DFT results

crystal; system; method; remark; result
low-cristobalite SiO2(101) carrying 4.9 single silanol (≡Si–OH) sites per nm²; etch step (*O)3Si(OCH3) + HF(g) + H2O(g) → (*O)3SiF + CH3OH(g) + H2O(g) (HF replacing OCH3, with H2O as the proton's relay), 1.63 nm² surface cell; RPBE//r2SCAN+rVV10; r2SCAN+rVV10 missed its lab check on barriers; "Ea (from the adsorbed state) 1.63 eV; transition-state energy minus the sum of the isolated reactant energies 0.77 eV; E(TS) − E(adsorbed products) 1.53 eV; overall activation energy (maximum energy rise from any state to any later state, desorption included) 1.63 eV"
amorphous Al2O3 film surface with an areal OH density of 7.2/nm²; reaction MoO2Br2 → MoO2Br* + Br*, 1.11 nm² supercell; r2SCAN+rVV10; "this method missed its lab check on barriers; includes a surface proton's move; one patch of a glass that a learned potential made; other bonds change too; the slab has a lower form"; activation barrier relative to the adsorbed state 1.26 eV
clean TiN(100); "reaction [C2H2N3]* + MoO2Cl2 → Cl* + [C2H2N3]MoO2Cl* at a full inhibitor layer of 1,2,4-triazole (bound by triazole → C2H2N3* + ½ H2; 5.6 per nm²), 1.78 nm² supercell"; rev-vdW-DF2//r2SCAN+rVV10; "not checked against measurements; from a constrained structure, not a true saddle; its electronic state is in doubt"; activation barrier relative to the adsorbed state 4.68 eV
bare monoclinic HfO2(001); etch step CH2F2(g) → CH2F (on 1 Hf and 1 O) + F (on 2 Hf) (CH2F2 breaking its C-F bond), 1.06 nm² cell; ωB97M-V//r2SCAN+rVV10; "not checked against measurements; the surface is metastable, as it has a lower form"; "Ea from the adsorbed state 1.16 eV; relative energy of the transition state, with the separated reactants as zero 0.34 eV; transition-state energy relative to the final state, ETS − EFS 3.84 eV"